LaSe on c-BN(001) / r²SCAN / interface energy per unit area 3.13 J m-2
Au(001) on Si3N4(10−10) (β-silicon nitride structure) / r²SCAN+rVV10 (remark: this method failed its lab check) / W_sep 1.83 J m-2 / work of adhesion (capped at twice the metal surface energy) 1.83 J m-2 / contact angle θ 72 °
crystalline Ta3HfC4/a-HfO2 interface, interfacial oxygen 7 nm⁻² / r²SCAN (remark: a learned potential made the glass) / work function of the metal surface exposed by separating the interface 5.313 eV
P-62m Pt2Ge(10-10) on P41212 TeO2(101) / r²SCAN+rVV10 with HSE06 band edges (remark: this method failed a lab check: a barrier's change between two metals on one substrate) / n-type barrier height 1.94 eV / p-type barrier height 2.19 eV
LaBr3(10-10) (P6_3/m)/GeSe(100) (Pnma) interface / r²SCAN+rVV10 / W_sep 0.18 J m-2 / shortest interatomic distance across the interface 3.24 angstrom / interface dipole -0.12 eV
Ti(10-10)/1L SnO contact / r²SCAN+rVV10 (remark: the sheet didn't stay whole) / Wad (unrelaxed) 5.409 J m-2 / interlayer spacing at the contact 1.734 angstrom / contact work function 4.042 eV / vacuum level shift on adding the 2D layer -0.056 eV
AlxGa1−xN (x = 0.0625)/InxAl1−xN (x = 0.125) heterojunction on GaN(0001) / HSE06+SOC / CBO (In0.125Al0.875N − Al0.0625Ga0.9375N) 0.569 eV / calculated band gap Eg of Al0.0625Ga0.9375N 3.346 eV / calculated band gap Eg of In0.125Al0.875N 4.338 eV
P3121 BaZnO2(01-12) on Cmc21 BaMgF4(010) / r²SCAN+rVV10 with HSE06 band edges / VBO (BaZnO2 − BaMgF4) 3.88 eV / CBO (BaZnO2 − BaMgF4) -1.60 eV
largely disordered BeIr/a-ZrO2 interface, interfacial oxygen 4.5 nm⁻² / r²SCAN (remark: a learned potential made the glass; this method failed its lab check) / effective workfunction Φ_eff 4.361 eV
AlN/AlxGa1−xN (x = 0.5625) heterojunction on AlN(0001) / HSE06+SOC / CBO (Al0.5625Ga0.4375N − AlN) -0.743 eV / calculated band gap Eg of AlN 5.636 eV / calculated band gap Eg of Al0.5625Ga0.4375N 4.539 eV
YAg(110) (Pm-3m)/BaPdS2(110) (Cmcm) interface / r²SCAN+rVV10 (remark: this method failed a lab check: work of separation) / W_sep 2.25 J m-2
PbTiO3(100) (P4mm)/Pb2ZrTiO6(110) (I4mm) [perovskite (100)] interface / r²SCAN+rVV10 / W_sep 2.43 J m-2 / shortest interatomic distance across the interface 2.00 angstrom / interface dipole 0.30 eV
As in place of Si at the interface of SiO2 on Si(110), graded model, 1.59×10¹⁴ per cm² / r²SCAN (remark: another sort of site lies lower; a nearly equal site gives another shift; an idealized interface; this method failed its lab check) / segregation energy from bulk Si 0.02 eV
Pb3La/a-Al2O3 interface / r²SCAN with HSE06 band edges (remark: a learned potential made the glass; doubtful) / p-type barrier height 4.648 eV
CuAl2(110) (I4/mcm)/NbFeSb(110) (F-43m) interface / r²SCAN+rVV10 / shortest interatomic distance across the interface 2.34 angstrom / interface dipole 0.51 eV
TaB2(10-11) (P6/mmm)/BN(110) (F-43m) interface / r²SCAN+rVV10 / shortest interatomic distance across the interface 1.59 angstrom / interface dipole -0.77 eV
SiGe(110) (F-43m) on an InGaP2(112) (P-4m2) [zincblende (110)] substrate, lattice match 2 / r²SCAN+rVV10 with dielectric-dependent hybrid r²SCAN band edges (remark: not checked against measurements) / VBO (SiGe − InGaP2) 0.65 eV / CBO (SiGe − InGaP2) -0.23 eV
Ag(110) (Fm-3m)/NdScO3(001) (Pnma) interface / r²SCAN+rVV10 (remark: this method failed a lab check: work of separation) / W_sep 0.99 J m-2
Al0.9375Ga0.0625As0.5P0.5/Al0.125Ga0.875As0.625P0.375 on GaAs(001) / HSE06+SOC / CBO (Al0.125Ga0.875As0.625P0.375 − Al0.9375Ga0.0625As0.5P0.5) 0.345 eV / VBO (Al0.9375Ga0.0625As0.5P0.5 − Al0.125Ga0.875As0.625P0.375) -0.529 eV / calculated band gap Eg of Al0.9375Ga0.0625As0.5P0.5 1.918 eV / calculated band gap Eg of Al0.125Ga0.875As0.625P0.375 1.734 eV
ScGa2 on AlN(0001) / r²SCAN / interface energy per unit area 1.58 J m-2
Im-3m Ta(111) on I41/a BaMoO4(001) / r²SCAN+rVV10 / shortest interatomic distance across the interface 1.91 angstrom / interface dipole 0.75 eV
I-4 Zr3Te(100) on Pm-3m SrZrO3(100) / r²SCAN+rVV10 (remark: this method failed a lab check: work of separation) / W_sep 2.22 J m-2
Fm-3m Pt(100) on P212121 BaSiO3(001) / r²SCAN+rVV10 / shortest interatomic distance across the interface 2.10 angstrom / interface dipole 2.64 eV
Al(111) on Re-ended ReB2(0001) (rhenium diboride structure) / r²SCAN+rVV10 / W_sep 4.57 J m-2 / work of adhesion (capped at twice the metal surface energy) 2.06 J m-2 / contact angle θ 0 ° / metal–substrate distance 2.10 angstrom
crystalline Mo3Os/a-HfO2 interface, interfacial oxygen 4.5 nm⁻² / r²SCAN (remark: a learned potential made the glass; this method failed its lab check) / effective workfunction Φ_eff 4.449 eV
Ir(111) bonded to β-YF3-structured YF3(010) / r²SCAN+rVV10 / metal–substrate distance 2.78 angstrom
β-(AlxGa1−x)2O3 (x = 0.375)/β-(AlxGa1−x)2O3 (x = 0.25) heterojunction on β-Al0.5Ga1.5O3(001) / a dielectric-dependent hybrid+SOC (remark: this method failed a lab check: barrier for holes) / VBO (β-Al0.75Ga1.25O3 − β-Al0.5Ga1.5O3) -0.086 eV
MgSiAs2(001) (I-42d) on a CrN(100) (Fm-3m) substrate / r²SCAN+rVV10 with HSE06 band edges / VBO (MgSiAs2 − CrN) 0.55 eV / CBO (MgSiAs2 − CrN) 0.69 eV
Tb(10-11) (P6_3/mmc)/VB2(10-11) (P6/mmm) interface / r²SCAN+rVV10 / W_sep 3.36 J m-2 / shortest interatomic distance across the interface 2.53 angstrom / contact potential difference (CPD) -1.50 eV
CuAu3(110) (Pm-3m) on top of Na2S(111) (Fm-3m) / r²SCAN+rVV10 with HSE06 band edges (remark: this method failed a lab check: a barrier's change between two metals on one substrate) / n-type barrier height 1.19 eV / p-type barrier height 2.39 eV
Ta(110) on LiCl(001) (rock salt structure) / r²SCAN+rVV10 with HSE06 band edges / n-type barrier height 3.41 eV
I4/mmm La2O2Te(102) on Amm2 BaTiO3(100) / r²SCAN+rVV10 with HSE06 band edges / VBO (La2O2Te − BaTiO3) 2.62 eV / CBO (La2O2Te − BaTiO3) 1.72 eV